Relaxed structures from a DFT study of these cases:
- the sublimation Mg2(hmds)2(C7H12N3)2(s) → Mg2(hmds)2(C7H12N3)2(g) (C7H12N3 has SMILES C1CN=C2[N-]CCCN2C1); molecular crystal, an ordered model of a disordered crystal
- the sublimation 1/2 Mg2(hmds)2(C7H12N3)2(s) → MgC13H30N4Si2(g) (C7H12N3 has SMILES C1CN=C2[N-]CCCN2C1); molecular crystal, an ordered model of a disordered crystal
- solid Mg2(hmds)2(C7H12N3)2 (C7H12N3 has SMILES C1CN=C2[N-]CCCN2C1); molecular crystal, an ordered model of a disordered crystal
- gaseous Mg2(hmds)2(C7H12N3)2 (C7H12N3 has SMILES C1CN=C2[N-]CCCN2C1); an ordered model of a disordered crystal
- gaseous MgC13H30N4Si2, the monomer of Mg2(hmds)2(C7H12N3)2 (C7H12N3 has SMILES C1CN=C2[N-]CCCN2C1); an ordered model of a disordered crystal

They can include metastable forms, forms that only their symmetry keeps from distorting, and reference structures, such as a clean host or a free molecule. Many lattices were held, and may come from another functional.

The crystal (MgC13H30N4Si2), relaxed in rev-vdW-DF2 with the lattice free:
{"group": "Pbca", "cell": {"a": 12.179, "b": 16.606, "c": 17.852}, "sites": [["C", "8c", 0.0002, 0.6196, 0.3022], ["C", "8c", 0.0096, 0.6045, 0.6895], ["C", "8c", 0.0706, 0.2189, 0.4671], ["C", "8c", 0.0737, 0.6442, 0.8488], ["C", "8c", 0.1489, 0.0885, 0.4836], ["C", "8c", 0.1523, 0.5728, 0.5094], ["C", "8c", 0.1564, 0.6645, 0.1756], ["C", "8c", 0.1647, 0.1587, 0.6998], ["C", "8c", 0.1782, 0.2435, 0.4297], ["C", "8c", 0.1843, 0.0087, 0.0416], ["C", "8c", 0.2265, 0.5452, 0.9922], ["C", "8c", 0.2271, 0.7058, 0.473], ["C", "8c", 0.2296, 0.5458, 0.2948], ["H", "8c", 0.0001, 0.7457, 0.0623], ["H", "8c", 0.0215, 0.6687, 0.6752], ["H", "8c", 0.0333, 0.6666, 0.3397], ["H", "8c", 0.0344, 0.0712, 0.1627], ["H", "8c", 0.0501, 0.0791, 0.8505], ["H", "8c", 0.0522, 0.6461, 0.9089], ["H", "8c", 0.0685, 0.1464, 0.2295], ["H", "8c", 0.0687, 0.2428, 0.5253], ["H", "8c", 0.0872, 0.7067, 0.8298], ["H", "8c", 0.0889, 0.5737, 0.681], ["H", "8c", 0.0932, 0.6825, 0.1346], ["H", "8c", 0.1019, 0.6072, 0.5497], ["H", "8c", 0.1026, 0.565, 0.4578], ["H", "8c", 0.1113, 0.0479, 0.044], ["H", "8c", 0.1486, 0.2217, 0.7163], ["H", "8c", 0.1504, 0.7081, 0.4401], ["H", "8c", 0.1521, 0.6117, 0.8429], ["H", "8c", 0.1749, 0.7181, 0.2097], ["H", "8c", 0.1782, 0.2223, 0.3711], ["H", "8c", 0.1883, 0.1906, 0.9285], ["H", "8c", 0.1944, 0.1593, 0.6413], ["H", "8c", 0.201, 0.0257, 0.2598], ["H", "8c", 0.2013, 0.605, 0.0132], ["H", "8c", 0.2077, 0.0046, 0.8321], ["H", "8c", 0.212, 0.7392, 0.5258], ["H", "8c", 0.2161, 0.0015, 0.0992], ["H", "8c", 0.2321, 0.6491, 0.1447], ["H", "8c", 0.2323, 0.1358, 0.7351], ["H", "8c", 0.2402, 0.0954, 0.3305], ["H", "8c", 0.2406, 0.0552, 0.9351], ["Mg", "8c", 0.0175, 0.5291, 0.0759], ["N", "8c", 0.0571, 0.5025, 0.1807], ["N", "8c", 0.0591, 0.1316, 0.467], ["N", "8c", 0.1297, 0.0072, 0.4907], ["N", "8c", 0.2493, 0.6211, 0.4913], ["Si", "8c", 0.0372, 0.095, 0.7096], ["Si", "8c", 0.108, 0.578, 0.236]]}

A free molecule (26 C, 60 H, 2 Mg, 8 N and 4 Si atoms), relaxed in rev-vdW-DF2:
100
pbc="F F F"
H 1.764 2.967 4.392
H 0.006 2.727 4.508
H -1.764 -2.967 -4.392
H -0.006 -2.727 -4.508
H -1.361 3.164 2.251
H -0.582 4.1 0.965
H 1.361 -3.164 -2.251
H 0.582 -4.1 -0.965
H 1.002 0.411 5.003
H 2.616 0.703 4.311
H -1.002 -0.411 -5.003
H -2.616 -0.703 -4.311
H 0.298 4.767 3.244
H 1.579 4.062 2.224
H -0.298 -4.767 -3.244
H -1.579 -4.062 -2.224
H 0.531 -1.38 3.455
H 2.228 -1.638 3.953
H -0.531 1.38 -3.455
H -2.228 1.638 -3.953
H 2.977 -0.39 1.871
H 1.993 -1.796 1.438
H -2.977 0.39 -1.871
H -1.993 1.796 -1.438
H 2.204 0.551 -5.059
H 1.416 -0.699 -4.065
H 3.078 -0.951 -4.663
H 4.71 2.114 -3.839
H 5.413 0.53 -3.447
H 5.205 1.753 -2.169
H 3.816 -0.399 -0.53
H 3.938 -1.568 -1.865
H 2.36 -1.25 -1.112
H 4.152 4.167 -2.055
H 3.062 4.464 -0.684
H 3.033 5.553 -2.096
H 2.905 3.246 -4.85
H 1.827 4.655 -4.737
H 1.144 3.026 -4.958
H -0.69 3.671 -2.645
H 0.118 5.211 -2.294
H -0.071 4.007 -1.008
H -2.204 -0.551 5.059
H -1.416 0.699 4.065
H -3.078 0.951 4.663
H -4.71 -2.114 3.839
H -5.413 -0.53 3.447
H -5.205 -1.753 2.169
H -3.816 0.399 0.53
H -3.938 1.568 1.865
H -2.36 1.25 1.112
H -4.152 -4.167 2.055
H -3.062 -4.464 0.684
H -3.033 -5.553 2.096
H -2.905 -3.246 4.85
H -1.827 -4.655 4.737
H -1.144 -3.026 4.958
H 0.69 -3.671 2.645
H -0.118 -5.211 2.294
H 0.071 -4.007 1.008
N 1.013 1.442 3.183
N -1.013 -1.442 -3.183
N 0.082 2.122 1.101
N -0.082 -2.122 -1.101
N 1.927 1.766 -2.047
N -1.927 -1.766 2.047
C 0.855 2.761 3.799
C -0.855 -2.761 -3.799
C -0.393 3.34 1.738
C 0.393 -3.34 -1.738
C 1.577 0.413 4.058
C -1.577 -0.413 -4.058
C 0.634 3.842 2.751
C -0.634 -3.842 -2.751
C 1.551 -0.961 3.407
C -1.551 0.961 -3.407
C 1.955 -0.817 1.942
C -1.955 0.817 -1.942
C 2.377 -0.196 -4.267
C 4.743 1.323 -3.073
C 3.304 -0.776 -1.431
C 3.138 4.5 -1.784
C 1.94 3.596 -4.45
C 0.14 4.129 -2.083
C -2.377 0.196 4.267
C -4.743 -1.323 3.073
C -3.304 0.776 1.431
C -3.138 -4.5 1.784
C -1.94 -3.596 4.45
C -0.14 -4.129 2.083
C 0.682 1.218 1.88
C -0.682 -1.218 -1.88
N 0.979 0.031 1.248
N -0.979 -0.031 -1.248
Si 3.033 0.616 -2.685
Si 1.82 3.397 -2.57
Si -3.033 -0.616 2.685
Si -1.82 -3.397 2.57
Mg 0.704 1.133 -0.621
Mg -0.704 -1.133 0.621

A free molecule (26 C, 60 H, 2 Mg, 8 N and 4 Si atoms), relaxed in rev-vdW-DF2:
100
pbc="F F F"
H 1.823 3.049 4.326
H 0.06 2.837 4.421
H -1.823 -3.049 -4.326
H -0.06 -2.837 -4.421
H -1.283 3.286 2.152
H -0.457 4.159 0.849
H 1.283 -3.286 -2.152
H 0.457 -4.159 -0.849
H 1.089 0.522 4.973
H 2.691 0.793 4.246
H -1.089 -0.522 -4.973
H -2.691 -0.793 -4.246
H 0.417 4.853 3.123
H 1.685 4.091 2.127
H -0.417 -4.853 -3.123
H -1.685 -4.091 -2.127
H 0.583 -1.299 3.472
H 2.287 -1.554 3.947
H -0.583 1.299 -3.472
H -2.287 1.554 -3.947
H 3.006 -0.359 1.825
H 2.004 -1.768 1.441
H -3.006 0.359 -1.825
H -2.004 1.768 -1.441
H 2.144 0.549 -5.148
H 1.36 -0.712 -4.165
H 3.023 -0.953 -4.763
H 4.664 2.092 -3.904
H 5.359 0.506 -3.507
H 5.138 1.726 -2.229
H 3.742 -0.437 -0.621
H 3.849 -1.601 -1.961
H 2.277 -1.271 -1.205
H 4.023 4.178 -1.972
H 2.851 4.449 -0.664
H 2.891 5.552 -2.065
H 2.944 3.324 -4.856
H 1.805 4.685 -4.767
H 1.2 3.036 -5.057
H -0.751 3.656 -2.904
H -0.002 5.157 -2.323
H -0.299 3.828 -1.191
H -3.023 0.953 4.763
H -2.144 -0.549 5.148
H -1.36 0.712 4.165
H -4.664 -2.092 3.904
H -5.359 -0.506 3.507
H -5.138 -1.726 2.229
H -3.742 0.437 0.621
H -3.849 1.601 1.961
H -2.277 1.271 1.205
H -4.023 -4.178 1.972
H -2.851 -4.449 0.664
H -2.891 -5.552 2.065
H -2.944 -3.324 4.856
H -1.805 -4.685 4.767
H -1.2 -3.036 5.057
H 0.751 -3.656 2.904
H 0.002 -5.157 2.323
H 0.299 -3.828 1.191
N 1.069 1.513 3.132
N -1.069 -1.513 -3.132
N 0.132 2.163 1.043
N -0.132 -2.163 -1.043
N 1.866 1.745 -2.131
N -1.866 -1.745 2.131
C 0.92 2.845 3.723
C -0.92 -2.845 -3.723
C -0.304 3.414 1.644
C 0.304 -3.414 -1.644
C 1.646 0.501 4.018
C -1.646 -0.501 -4.018
C 0.731 3.908 2.652
C -0.731 -3.908 -2.652
C 1.603 -0.886 3.398
C -1.603 0.886 -3.398
C 1.982 -0.777 1.923
C -1.982 0.777 -1.923
C 2.319 -0.204 -4.362
C 4.687 1.299 -3.14
C 3.225 -0.803 -1.524
C 2.99 4.497 -1.757
C 1.946 3.625 -4.498
C 0.015 4.059 -2.222
C -2.319 0.204 4.362
C -4.687 -1.299 3.14
C -3.225 0.803 1.524
C -2.99 -4.497 1.757
C -1.946 -3.625 4.498
C -0.015 -4.059 2.222
C 0.725 1.267 1.837
C -0.725 -1.267 -1.837
N 0.999 0.063 1.227
N -0.999 -0.063 -1.227
Si 2.97 0.598 -2.772
Si 1.739 3.382 -2.631
Si -2.97 -0.598 2.772
Si -1.739 -3.382 2.631
Mg 0.695 1.115 -0.662
Mg -0.695 -1.115 0.662

A free molecule (13 C, 30 H, 1 Mg, 4 N and 2 Si atoms), relaxed in rev-vdW-DF2:
50
pbc="F F F"
H 4.318 3.308 -1.313
H 3.051 3.535 -2.54
H 2.469 5.003 -0.501
H 3.215 4.145 0.868
H 1.713 1.33 -3.254
H 2.371 -0.245 -2.771
H 1.554 2.698 2.382
H -0.192 2.943 2.186
H 4.197 1.481 -3.124
H 4.154 0.881 -1.444
H 0.216 4.483 0.27
H 1.124 5.056 1.694
H -2.896 -2.591 2.901
H -1.901 -1.235 3.471
H -1.514 -2.899 3.98
H -1.691 -4.672 0.91
H -0.318 -4.913 2.014
H -0.029 -4.477 0.307
H 1.742 -2.091 1.343
H 1.359 -2.522 3.019
H 1.048 -0.877 2.458
H -2.392 -3.929 -1.49
H -1.449 -2.881 -2.571
H -3.225 -2.943 -2.715
H -4.254 -2.663 0.666
H -5.025 -1.675 -0.594
H -4.337 -0.897 0.857
H -2.693 0.962 -1.081
H -3.344 0.097 -2.485
H -1.594 0.244 -2.297
N 2.382 2.922 -0.636
N 1.461 0.797 -1.213
N 0.678 1.845 0.644
N -1.193 -1.457 0.322
C 3.377 2.882 -1.705
C 2.348 4.137 0.175
C 2.24 0.795 -2.433
C 0.759 2.902 1.631
C 3.597 1.459 -2.201
C 1.046 4.242 0.956
C 1.528 1.88 -0.407
C -1.864 -2.284 3.134
C -0.687 -4.3 1.174
C 1.006 -1.939 2.153
C -2.388 -2.951 -1.997
C -4.188 -1.706 0.123
C -2.535 0.087 -1.736
Mg 0.022 0.038 -0.002
Si -0.74 -2.468 1.628
Si -2.524 -1.537 -0.753

A free molecule (13 C, 30 H, 1 Mg, 4 N and 2 Si atoms), relaxed in rev-vdW-DF2:
50
pbc="F F F"
H 3.654 3.685 -2.261
H 2.144 4.551 -1.897
H 3.54 4.409 0.273
H 4.506 2.932 0.059
H -0.117 3.192 -2.342
H -0.025 1.69 -3.281
H 3.636 0.768 1.369
H 2.402 0.984 2.624
H 1.759 3.358 -3.974
H 2.462 1.849 -3.333
H 2.203 3.4 2.044
H 3.907 3.017 2.408
H -0.514 -4.083 1.966
H -2.28 -4.142 1.76
H -1.588 -3.849 3.37
H 0.882 -1.378 2.77
H -0.28 -1.23 4.108
H -0.089 0.105 2.957
H -3.176 -0.003 2.516
H -3.255 -1.329 3.704
H -3.98 -1.529 2.091
H -4.061 -2.993 -0.008
H -4.261 -2.732 -1.754
H -4.311 -1.347 -0.632
H -2.107 0 -2.432
H -2.11 -1.459 -3.447
H -0.584 -0.862 -2.771
H -0.133 -3.72 -1.602
H -1.675 -4.218 -2.342
H -1.381 -4.503 -0.609
N 2.541 2.859 -0.702
N 0.679 1.501 -1.33
N 1.657 1.127 0.684
N -1.206 -1.357 0.333
C 2.592 3.541 -1.993
C 3.493 3.306 0.311
C 0.511 2.293 -2.531
C 2.725 1.348 1.636
C 1.869 2.741 -3.068
C 3.084 2.832 1.699
C 1.648 1.854 -0.455
C -1.463 -3.631 2.296
C -0.116 -0.996 3.043
C -3.124 -1.098 2.634
C -3.817 -2.31 -0.837
C -1.658 -1 -2.552
C -1.22 -3.79 -1.433
Mg 0.07 0.078 -0.019
Si -1.482 -1.769 1.982
Si -1.95 -2.093 -1.033
